{"formula": "gaseous SiH3(NHtBu)", "case": "name: (tert-butylamino)silane", "xc": "G0W0@ωB97X-D3(BJ)//ωB97X-D3(BJ)", "electron binding energy of occupied level 13, numbered downward from the highest with degenerate levels taken together [eV]": 18.9}
{"formula": "gaseous ZrCl3(NCO)", "case": "name: trichloro(isocyanato)zirconium", "xc": "G0W0@ωB97X-D3(BJ)//ωB97X-D3(BJ)", "remark": "not checked against measurements", "electron binding energy of occupied level 13, numbered downward from the highest with degenerate levels taken together [eV]": 39.0}
{"formula": "gaseous AsPhCl2", "case": "name: dichloro(phenyl)arsine", "xc": "G0W0@ωB97X-D3(BJ)//ωB97X-D3(BJ)", "electron binding energy of occupied level 13, numbered downward from the highest with degenerate levels taken together [eV]": 15.7, "electron binding energy of occupied level 14, numbered downward from the highest with degenerate levels taken together [eV]": 17.4, "electron binding energy of occupied level 15, numbered downward from the highest with degenerate levels taken together [eV]": 18.9}
{"formula": "gaseous Ru(C2H4)(CO)4", "case": "name: tetracarbonyl(ethylene)ruthenium", "xc": "G0W0@ωB97X-D3(BJ)//ωB97X-D3(BJ)", "remark": "not checked against measurements", "electron binding energy of occupied level 13, numbered downward from the highest with degenerate levels taken together [eV]": 16.7, "electron binding energy of occupied level 14, numbered downward from the highest with degenerate levels taken together [eV]": 16.8, "electron binding energy of occupied level 15, numbered downward from the highest with degenerate levels taken together [eV]": 18.9, "electron binding energy of occupied level 16, numbered downward from the highest with degenerate levels taken together [eV]": 19.3, "electron binding energy of occupied level 17, numbered downward from the highest with degenerate levels taken together [eV]": 19.4, "electron binding energy of occupied level 18, numbered downward from the highest with degenerate levels taken together [eV]": 19.6}
{"formula": "gaseous HfBr(NMe2)3", "case": "name: bromotris(dimethylamido)hafnium", "xc": "G0W0@ωB97X-D3(BJ)//ωB97X-D3(BJ)", "remark": "not checked against measurements", "electron binding energy of occupied level 13, numbered downward from the highest with degenerate levels taken together [eV]": 22.9, "electron binding energy of occupied level 14, numbered downward from the highest with degenerate levels taken together [eV]": 27.2}
{"formula": "gaseous Y(NH2)(NMe2)2", "case": "name: amidobis(dimethylamido)yttrium", "xc": "G0W0@ωB97X-D3(BJ)//ωB97X-D3(BJ)", "remark": "not checked against measurements", "electron binding energy of occupied level 13, numbered downward from the highest with degenerate levels taken together [eV]": 22.5, "electron binding energy of occupied level 14, numbered downward from the highest with degenerate levels taken together [eV]": 24.7, "electron binding energy of occupied level 15, numbered downward from the highest with degenerate levels taken together [eV]": 26.5, "electron binding energy of occupied level 16, numbered downward from the highest with degenerate levels taken together [eV]": 31.3}
{"formula": "gaseous PH(OMe)", "case": "name: hydrido(methoxo)phosphorus", "xc": "G0W0@ωB97X-D3(BJ)//ωB97X-D3(BJ)", "remark": "not checked against measurements", "electron binding energy of occupied level 13, numbered downward from the highest with degenerate levels taken together [eV]": 23.3, "electron binding energy of occupied level 14, numbered downward from the highest with degenerate levels taken together [eV]": 32.0}
{"formula": "gaseous AsO(OH)2", "case": "name: dihydroxooxoarsenic", "xc": "G0W0@ωB97X-D3(BJ)//ωB97X-D3(BJ)", "remark": "not checked against measurements", "electron binding energy of occupied level 13, numbered downward from the highest with degenerate levels taken together [eV]": 16.1, "electron binding energy of occupied level 14, numbered downward from the highest with degenerate levels taken together [eV]": 16.4, "electron binding energy of occupied level 15, numbered downward from the highest with degenerate levels taken together [eV]": 18.5, "electron binding energy of occupied level 16, numbered downward from the highest with degenerate levels taken together [eV]": 20.6, "electron binding energy of occupied level 17, numbered downward from the highest with degenerate levels taken together [eV]": 29.0, "electron binding energy of occupied level 18, numbered downward from the highest with degenerate levels taken together [eV]": 30.0}
{"formula": "gaseous HfEtCl2", "case": "name: dichloro(ethyl)hafnium", "xc": "G0W0@ωB97X-D3(BJ)//ωB97X-D3(BJ)", "remark": "not checked against measurements", "electron binding energy of occupied level 13, numbered downward from the highest with degenerate levels taken together [eV]": 24.5}
{"formula": "gaseous V(vinyl)4", "case": "name: tetravinylvanadium", "xc": "G0W0@ωB97X-D3(BJ)//ωB97X-D3(BJ)", "remark": "not checked against measurements", "electron binding energy of occupied level 13, numbered downward from the highest with degenerate levels taken together [eV]": 18.4, "electron binding energy of occupied level 14, numbered downward from the highest with degenerate levels taken together [eV]": 18.6, "electron binding energy of occupied level 15, numbered downward from the highest with degenerate levels taken together [eV]": 23.7}
{"formula": "gaseous MnMe(CO)4", "case": "name: tetracarbonyl(methyl)manganese", "xc": "G0W0@ωB97X-D3(BJ)//ωB97X-D3(BJ)", "remark": "not checked against measurements", "electron binding energy of occupied level 13, numbered downward from the highest with degenerate levels taken together [eV]": 16.8, "electron binding energy of occupied level 14, numbered downward from the highest with degenerate levels taken together [eV]": 18.9, "electron binding energy of occupied level 15, numbered downward from the highest with degenerate levels taken together [eV]": 19.3, "electron binding energy of occupied level 16, numbered downward from the highest with degenerate levels taken together [eV]": 19.6, "electron binding energy of occupied level 17, numbered downward from the highest with degenerate levels taken together [eV]": 21.5, "electron binding energy of occupied level 18, numbered downward from the highest with degenerate levels taken together [eV]": 34.9}
{"formula": "gaseous Co(CO)(NO)(py)", "case": "name: carbonyl(nitrosyl)(pyridine)cobalt", "xc": "G0W0@ωB97X-D3(BJ)//ωB97X-D3(BJ)", "remark": "not checked against measurements; spin-contaminated", "electron binding energy of occupied level 13, numbered downward from the highest with degenerate levels taken together [eV]": 11.6, "electron binding energy of occupied level 14, numbered downward from the highest with degenerate levels taken together [eV]": 12.2, "electron binding energy of occupied level 15, numbered downward from the highest with degenerate levels taken together [eV]": 12.4, "electron binding energy of occupied level 16, numbered downward from the highest with degenerate levels taken together [eV]": 13.3, "electron binding energy of occupied level 17, numbered downward from the highest with degenerate levels taken together [eV]": 13.5, "electron binding energy of occupied level 18, numbered downward from the highest with degenerate levels taken together [eV]": 14.0}